Computed values

With optB86b-vdW on r2SCAN geometries, we obtain for a Ga-on-Al substitution in Al3Ni2 [#164] (the lowest of the inequivalent sites, rich limits set by the pure elements or spontaneous vacancies, ignoring other compounds) (remark: not checked against measurements) a solution energy (Ni-rich, Ga from bulk Ga) of -0.71 eV and a solution energy (Al-rich, Ga from bulk Ga) of 0.31 eV. Calculations on C2H2 adsorbed on Si/Ti-terminated C54-TiSi2(131) (axes a < b < c) with detailed balance with unit sticking on r2SCAN+rVV10//rev-vdW-DF2 (remark: the same calculation in rev-vdW-DF2 missed its lab check on binding energies) yield a log10 of the desorption rate constant in s⁻¹ (200 °C) of -15.1, a log10 of the desorption rate constant in s⁻¹ (300 °C) of -9.5 and a log10 of the desorption rate constant in s⁻¹ (400 °C) of -5.5. With HSE06 ΔSCF on r2SCAN+rVV10 geometries, we obtain for a C atom (in C6H14O2Ti; bonded to 3 H and C; one of 4 alike) of the adsorbed product of the step O-H* + O-Ti(OiPr)3* → (O)2Ti(OiPr)2* + iPrOH (earlier: Ti(OiPr)4 binds at O-H and loses OiPr as iPrOH) on amorphous InGaZnO4 with 6.9 OH per nm² (coverage 0.86 per nm²) (remark: its lab check passed, but had no case like this; one small patch, and a learned potential made the glass; the surface is metastable, as it has a lower form; the product may have lower forms) a core-level C 1s binding energy (from the vacuum level of the adsorbate-free surface, calibrated to one measured line) of 289.80 eV. With r2SCAN, we obtain for the recoil ejection of HfCl3 from the surface of amorphous HfO2 with 6.7 OH per nm², then modified (added HCl: 5.0 per nm²) (kick along the outward normal to the group HfCl3 as a whole with ligands that it shared with its neighbours, which has 4 Hf-O and 1 Cl-Hf bonds to the surface and whose Hf lies 1.85 Å below the highest atom, 1.19 nm² cell at 0 K) (remark: not checked against measurements; a learned potential made the glass) a frozen-atom removal energy (to take neutral HfCl3 far away with every atom frozen) of 14.01 eV. Calculations on OH on a c(2×2)-Cl/Cu(100) surface with half a monolayer of Cl in the fourfold hollows (coverage 0.99 per nm², intact) with rev-vdW-DF2 yield a shortest bond from adsorbate O to surface Cu of 2.07 Å. Calculations on the Ni-S pair (Ni(i)–S(Si)) in diamond cubic Si [#227] (in its lowest form at each charge) with HSE06 yield a transition level above the valence band top at a hydrostatic volume change of -1.5% (+1/0) of 0.478 eV, a transition level above the valence band top at a hydrostatic volume change of +1.5% (+1/0) of 0.550 eV, a transition level above the valence band top at -2% biaxial strain in the (001) plane in the most favourable orientation (+1/0) of 0.335 eV, a transition level above the valence band top at +2% biaxial strain in the (001) plane in the most favourable orientation (+1/0) of 0.274 eV, a transition level above the valence band top at -1% strain under uniaxial stress along [110] in the most favourable orientation (+1/0) of 0.416 eV and a transition level above the valence band top at +1% strain under uniaxial stress along [110] in the most favourable orientation (+1/0) of 0.411 eV. Calculations on a Bi-on-Ga substitution in wurtzite GaN (charge +2, no free-carrier scattering, averaged over directions) with PBEsol (partly with r2SCAN force constants) + T-matrix and Boltzmann transport (remark: the same calculation in r2SCAN missed its lab check on dopants that give free carriers; the defect's scattering is probably a little low; from a small supercell, whose images affect the defect strongly) yield a threshold defect concentration (lowering the lattice thermal conductivity at 300 K by 10%) of 3.3e+18 cm⁻³ and a threshold defect concentration (lowering the lattice thermal conductivity at 300 K by 50%) of 5.4e+19 cm⁻³. Calculations on the ring-opening step cyclo[CH(O)CHCHCHCHCH]* -> CHCHCHCHCHCHO* on the Rh(100) surface with harmonic transition-state theory on rev-vdW-DF2 (remark: this method missed its lab check on barriers) yield a log10 of the forward rate constant in s⁻¹ (200 °C) of 3.6, a log10 of the forward rate constant in s⁻¹ (300 °C) of 5.3, a log10 of the forward rate constant in s⁻¹ (400 °C) of 6.4 and a log10 of the backward rate constant in s⁻¹ (300 °C) of 1.9. With HISS, we obtain for the vacancy-Al pair (V(O)–Al(Si)) in alpha-quartz O2Si (net spin 0 μB at charge +1 and 1 μB at charge 0, in a metastable form at charge +1) (remark: it has rearranged away from the named sites; one charge is never the lowest (negative U); one vibration describes it poorly; such values missed their lab check) a Huang Rhys factor (charge +1, from the geometry of charge 0) of 100, an effective phonon energy (charge +1, along the +1/0 configuration coordinate) of 30 meV, a Huang Rhys factor (charge 0, from the geometry of charge +1) of 110, an effective phonon energy (charge 0, along the +1/0 configuration coordinate) of 25 meV and an emission width at 0 K (hole capture at charge 0) of 0.66 eV. With r2SCAN with a full core hole, we obtain for an O atom (neighbours Zn at 1.96 Å (which has 4 O), In at 1.99 Å (4 O), In at 2.07 Å (5 O)) in amorphous 3:2:1 indium-gallium-zinc oxide (defect-free, quenched sample 2, 1 eV broadening, energy scale calibrated to ZnO's measured peak) (remark: not checked against measurements; a learned potential made the glass) a peak cross-section of the O K-edge absorption (1st of 3 peaks) of 0.66 Mb, a peak cross-section of the O K-edge absorption (2nd of 3 peaks) of 0.99 Mb and a peak cross-section of the O K-edge absorption (3rd of 3 peaks) of 0.35 Mb. Calculations on an O atom (bonded to 3 In and 1 Ga at 1.87 to 2.31 Å) in amorphous indium gallium oxide with an atomic In:Ga ratio of 1:1 (defect-free, quenched sample 8) with LAK on r2SCAN geometries (remark: such values missed their lab check; a learned potential made the glass) yield a quadrupole coupling C_Q of ¹⁷O of -3.17 MHz. With rev-vdW-DF2, we obtain for HCOOH adsorbed on the Mo(321) surface with 1.8 preadsorbed acetylacetonate ligands per nm² (1.67 nm² cell, acac: acetylacetonate) (remark: this method missed its lab check on clean surfaces; the layer has a lower arrangement that the search missed) an adsorption energy (negative if bound) of -1.76 eV. With r2SCAN with semicore states, we obtain for an O atom (bonded to 2 In and 2 Zn at 1.95 to 2.12 Å) in amorphous indium zinc oxide with an atomic In:Zn ratio of 1:3 (defect-free, quenched sample 5) (remark: such values missed their lab check; a learned potential made the glass) a quadrupole coupling C_Q of ¹⁷O of -2.45 MHz. Calculations on a Ga-site vacancy with 3 H atoms added, near the interface of Al2O3 on (0001) GaN (0.8 Å into the GaN from interface 1, the Ga face, (0001), of GaN against Al2O3) with HSE06 (remark: one site in one model; the defect moves or rebonds away from this site) yield a net spin moment (charge state +3) of 1 μB and a largest Hirshfeld spin of one atom, on N (charge state +3) of 0.63 μB. With HSE06, we obtain for interstitial O near the interface of amorphous Hf0.5Zr0.5O2 on amorphous SiO2 (1.2 Å into the amorphous Hf0.5Zr0.5O2 from interface 1, bonded to 3 Zr at charge +1, bonded to 3 Zr at charge -2) (remark: one site in one model; the defect moves or rebonds away from this site) a net spin moment (charge state 0) of 0.00 μB, a length of the O atom's shortest bond, to Zr (charge state 0) of 2.038 Å and an intrinsic atomic orbital (IAO) charge of the O atom (charge state 0) of -0.77 e. Calculations on a parallel bilayer of Bi2SeTe2 in AbCaB AbCaB stacking (sites lettered from the bottom, anions in capitals) with HSE06-D3(BJ) on r2SCAN+rVV10 geometries (remark: not checked against measurements; sensitive to the layer spacing, which this method didn't relax) yield an energy relative to AbCaB CaBcA stacking of 53.57 meV per unit cell. Calculations on the reaction between neutral C3H4N2 and the [Ag(C3H4N2)(H2O)2]⁺ cation in water that yields [Ag(C3H4N2)2]⁺ and releases 2 H2O (ligand, in any protonation state: imidazole) with PBE0-D3(BJ)/SMD//B3LYP-D4 with no outer waters (remark: the same calculation in ωB97M-V/SMD missed its lab check; the method's mean absolute error on like measurements is 10.0 log units) yield a log10 of the binding constant at 25 °C of 7.8. With rev-vdW-DF2, we obtain for an ordered monolayer of the thiol C11H24OS (R-SH → RS* + ½ H2, R = 11-hydroxyundecyl) on adsorbate-free Ta(110) surface (5.21 molecules per nm², 2 per cell) (remark: this kind of calculation missed its lab check; such changes were mostly too negative) a change in work function on coating of -1.94 eV. With PBEsol on HSE06 geometries, we obtain for a Pt-on-Ga substitution in cubic GaP (charge -2, spin 1/2, about Cs symmetry) a net spin on all the Ga atoms of 0.17 electrons, a net spin on all the P atoms of 0.50 electrons and a net spin on all the Pt atoms of 0.33 electrons. Calculations on the reaction O-H* + ZrCl4 → O-ZrCl3* + HCl (first ligand exchange) on chlorinated alpha-Al2O3(0001), terminal Cl at 5.1 per nm² and bridging OH at 5.1 per nm² (1.37 nm² cell) with transition-state theory on rev-vdW-DF2//r2SCAN+rVV10 (remark: r2SCAN+rVV10 missed its lab check on barriers) yield a log10 of the rate of crossing the barrier in s⁻¹ (from the gas at 1 Torr, per free site, 100 °C) of -20.6, a log10 of the rate of crossing the barrier in s⁻¹ (from the gas at 1 Torr, per free site, 200 °C) of -16.2, a log10 of the rate of crossing the barrier in s⁻¹ (from the gas at 1 Torr, per free site, 300 °C) of -13.3, a log10 of the rate of crossing the barrier in s⁻¹ (from the gas at 1 Torr, per free site, 400 °C) of -11.2, a log10 of the rate constant of crossing the barrier in s⁻¹ (from the adsorbed state, 100 °C) of -12.2 and a log10 of the rate constant of crossing the barrier in s⁻¹ (from the adsorbed state, 200 °C) of -7.0. With transition-state theory on RPBE with PBEsol's prefactor, we obtain for a single Ta adatom at an A step (with a square microfacet) of Pd(111) (remark: the same calculation in r2SCAN+rVV10 missed its lab check on barriers; the adatom is metastable, as it's lower once it enters or rearranges the surface; the slab's magnetism may be an artefact; the prefactor is assumed, and may be tenfold off) a rate per path of hopping on the terrace (25 °C) of 4.8e+09 s⁻¹, a rate per path of hopping on the terrace (100 °C) of 1.8e+10 s⁻¹ and a rate per path of hopping on the terrace (250 °C) of 7.8e+10 s⁻¹. Calculations on the gas-phase abstraction Rh(MeCp)(chd) + CH3 → Rh(cyclo[CH2CHCHCHCHCH])(MeCp) + CH4 (chd: 1,3-cyclohexadiene) with PBE0-D3(BJ)//ωB97X-D3(BJ) (remark: the same calculation in ωB97M-V missed its lab check on activation energies) yield an activation enthalpy at 298 K (from separated reactants, doublet path) of 14.5 kJ/mol. With rev-vdW-DF2 on r2SCAN+rVV10 geometries, we obtain for one Re atom on suspended single-layer 1H-MoSe2 with a vacancy cluster of one Mo plus its six nearest-neighbour Se atoms (remark: not checked against measurements; the empty opening is metastable; a trap on the path costs more to leave; leaving the opening costs more) a barrier to pass through the sheet from where it lands of 0.74 eV. With RPBE//r2SCAN+rVV10, we obtain for the etch step (*Ge)SiHCl2 + H(g) → *Ge• + SiH2Cl2(g) (H• breaking the last Si-Ge back bond, from the Si side) on Ge(111) whose top-layer Ge atoms each carry one H (1.25 nm² cell) (remark: r2SCAN+rVV10 missed its lab check on barriers; any barrier to the etchant's arrival is left out; its electronic state is in doubt; semilocal DFT tends to lower or remove radicals' barriers; the saddle covers only a later part of the step; the saddle covers only part of the step) a reverse barrier (from the adsorbed products) of 0.96 eV.